Calculated properties

* monoclinic KInP2O7 [P2_1/c]: r²SCAN + spin-orbit coupling valence-band spin-splitting energy 0.00 meV, valence-band spin-splitting coefficient α 0.00 eV Å, CB spin splitting 0.00 meV, spin-splitting parameter α of the conduction band 0.00 eV Å